First-principles data

| compound | space group | observed | functional | remark | result |
|---|---|---|---|---|---|
| AgScF₆ | P2₁/c | - | DFT-r2SCAN | - | net magnetization 0.0 μ_B/atom |
| Cs3In4Bi4 | I4/mmm | - | DFT-PBE | - | heat of formation -0.3 eV atom⁻¹ |
| Cs₂BrClF₂ | R3̄m | - | DFT-r2SCAN | - | heat of formation -2.0 eV atom⁻¹ |
| Na₅PbSb | P4/mmm | - | DFT-r2SCAN | - | net magnetization 0.0 μ_B/atom |
| ordered K₀.₅Li₀.₅F | I4̄2d | - | DFT-r2SCAN | without LO-TO splitting | highest Γ-point phonon frequency 500 cm^-1 |
| B2 CoAl | Pm-3m | density 6.14 g/cm³ (B2, from lattice parameters) | DFT-PBEsol | - | mass density 6.34 g cm⁻³; DOS(EF) 0.35 per eV per atom |
| BiMg₂InO₆ | R3 | - | DFT-r2SCAN | - | net magnetization 0.0 μ_B/atom |
| WSBr₄ | I4 | WSBr4 (P21/c): density 5.06 g/cm³ (single crystal, X-ray density, X-ray diffraction) | optB86b-vdW | - | mass density 4.87 g cm⁻³ |
| Ac2Ir2I | P63/mmc | - | r2SCAN+rVV10 | - | average volume per atom 31 Å3/atom |
| AgHS | R3m | - | DFT-r2SCAN | - | net magnetization 0.0 μ_B/atom |
| Ba₂MnCd₃As₄ | P2₁/m | - | r2SCAN+rVV10 | - | lightest principal electron mass 0.64 mₑ; largest principal value of the conduction-band effective mass tensor 1.39 mₑ; m*_DOS,e 1.65 mₑ; interband spacing to the next-higher band at the electron band edge 0.02 eV; smallest splitting between the lowest and next conduction bands near the conduction band minimum 0.00 eV; absolute CBM offset between spin channels 0.00 eV |
| Cs₃TlCl₄ | Fmm2 | - | DFT-r2SCAN | - | mass density 3.78 g cm⁻³; E_compound − E_competing phases 11 meV per atom; E_coh per atom 3.13 eV atom⁻¹ |
| KGaGe₂O₆ | C222₁ | - | DFT-r2SCAN | - | mass density 3.55 g cm⁻³; E_compound − E_competing phases 31 meV per atom; E_coh per atom 4.79 eV atom⁻¹ |
| TlAlV₂O₈ | C2/m | - | DFT-r2SCAN | - | average volume per atom 13 Å3/atom |
| C15 LaPt₂ | - | - | DFT-r2SCAN | - | mass density 14.68 g cm⁻³; E_compound − E_competing phases 10 meV per atom; E_coh per atom 6.25 eV atom⁻¹; DOS(EF) 0.30 per eV per atom |
| wurtz-stannite Li₂CdGeO₄ | - | - | DFT-PBE | - | lightest principal electron mass 0.32 mₑ; largest principal value of the conduction-band effective mass tensor 0.40 mₑ; m*_DOS,e 0.36 mₑ; interband spacing to the next-higher band at the electron band edge 2.66 eV; smallest splitting between the lowest and next conduction bands near the conduction band minimum 2.55 eV; effective hole mass mh* along the direction of smallest mass 1.38 mₑ |